Calculated properties

Task: estimate the PBEsol result for a two-dimensional (2D) nanosheet of GaN.
Answer: electron affinity 3.40 eV

Q: What does PBE give for rhombohedral Fe2CoPd in R3m, rhombohedral?
A: The formation energy is 0.08 eV per atom.

Q: What does PBEsol give for trigonal ordered Ga0.5Al0.5As in P3m1, trigonal (biaxial ε_∥ = -1%, (0001) plane) (remark: without LO-TO splitting)?
A: The highest zone-center phonon frequency is 361 cm⁻¹.

Q: What does PBE give for monoclinic ordered NiGe0.25Si0.75 in Pm, monoclinic (biaxial ε_∥ = -1.6%, (001) plane)?
A: The density of states within about 0.2 eV of the Fermi level is 0.316 states/eV per atom, the energy relative to the unstrained cell is 5.436 meV/atom and the mean in-plane stress, positive in tension is -4.343 GPa.

As measured, unstrained PbTiO3 (P4mm) has a static permittivity of 190 (298 K).
Task: estimate the PBEsol result for tetragonal PbTiO3 in P4mm (+3% uniaxial strain along [110]) (remark: doubtful).
Answer: static dielectric constant 320.9

Task: estimate the optB88-vdW result for orthorhombic AlBN2 in Amm2, orthorhombic.
Answer: hole mass (harmonic mean over directions) 1.213 m_e

Task: estimate the rev-vdW-DF2 result for orthorhombic NbW2ReTe8 in Pmm2, orthorhombic (remark: doubtful).
Answer: hole mass (harmonic mean over directions) 1.763 m_e

Task: estimate the r2SCAN result for cubic V3InN4 in Pm-3m, cubic (remark: not the ground state).
Answer: density of states within about 0.2 eV of the Fermi level 0.671 states/eV per atom, spin polarisation near the Fermi level 76.47 % and largest spin moment on one atom 1.422 μB

Q: What does PET-MAD-S 1.6+D3(BJ) (machine-learned potential) give for PbZrN2 in P3m1?
A: The formation energy is -0.75 eV per atom.

Q: What does AM05 give for BiFeTe3 in Pm-3m?
A: The density of states within about 0.2 eV of the Fermi level is 1.064 states/eV per atom, the spin polarisation near the Fermi level is -36.85 % and the largest spin moment on one atom is 2.380 μB.

Task: estimate the r2SCAN result for SnCd2SeTe2 in P-3m1 (on the lattice of SnGe2SeTe2).
Answer: calculated band gap 0.00 eV

Q: What does PBEsol give for trigonal PtCoAl in P3m1, trigonal?
A: The net magnetic moment is 0.26 μB per atom.

Task: estimate the PBE result for orthorhombic WCo3Si8 in Cmmm, orthorhombic.
Answer: formation energy -0.22 eV per atom

Q: What does LDA give for tetragonal ordered ZnTe0.5S0.5 in P4/mmm, tetragonal?
A: The volume is 19.1 Å³ per atom.

Task: estimate the PBE result for orthorhombic ordered In0.4Ga0.4Al0.2Sb in Imm2, orthorhombic.
Answer: lowest optical phonon at the zone centre (negative if imaginary) 36.50 cm⁻¹

Task: estimate the CHGNet 0.3.0 (machine-learned potential) result for trigonal HfVTiO6 in P3m1, trigonal.
Answer: volume 9.9 Å³ per atom

Q: What does PET-OMat-S (machine-learned potential) give for rhombohedral As2AlN3 in R3, rhombohedral?
A: The volume is 13.6 Å³ per atom.

In the lab, ZrO2 (P42/nmc) shows a Poisson's ratio of 0.31 (298 K, partially stabilised with 3 mol% Y2O3). In the lab, ZrO2 (phase not stated) shows a longitudinal speed of sound of 7020 m/s (ceramic, sample density 5.70 g/cm3) and a transverse speed of sound of 3660 m/s (ceramic, sample density 5.70 g/cm3).
Task: estimate the PBEsol result for t-ZrO2.
Answer: elastic constant C33 311.6 GPa, elastic constant C44 34.26 GPa, Poisson's ratio (Hill average) 0.322, longitudinal speed of sound in a polycrystal 6.906 km/s, transverse speed of sound in a polycrystal 3.538 km/s and elastic Debye temperature 528.9 K

Q: What does PET-OMat-S (machine-learned potential) give for monoclinic Na2BiSbTe4 in C2/m, monoclinic?
A: The formation energy is -0.50 eV per atom.

Q: What does SevenNet-l3i5 (machine-learned potential) give for monoclinic Ga5AlN5Sb in Cm, monoclinic?
A: The shear modulus (Hill average) is 25.76 GPa, the Young's modulus (Hill average) is 66.52 GPa, the Poisson's ratio (Hill average) is 0.291, the longitudinal speed of sound in a polycrystal is 4.059 km/s, the transverse speed of sound in a polycrystal is 2.203 km/s and the elastic Debye temperature is 298.1 K.

Q: What does PBE give for a two-dimensional (2D) nanosheet of Bi2SeTe2?
A: The calculated smallest direct gap is 1.229 eV.

Q: What does LDA give for hexagonal TiMoN2 in P-6m2, hexagonal (P-6m2 configuration, 6% heteroatomic pairs) (remark: doubtful: it includes the strain energy of another functional's geometry)?
A: The energy relative to the P-6m2 order with 12% unlike pairs is 9.681 meV/atom.

Task: estimate the LDA result for monoclinic HfTi2SiO8 in Pm, monoclinic (remark: doubtful: the differences between the cells may be largely numerical noise or rounding).
Answer: hole mass (harmonic mean over directions) 1.788 m_e

Task: estimate the SevenNet-0 (machine-learned potential) result for hexagonal AuTlO2 in P63/mmc, hexagonal.
Answer: volume 17.2 Å³ per atom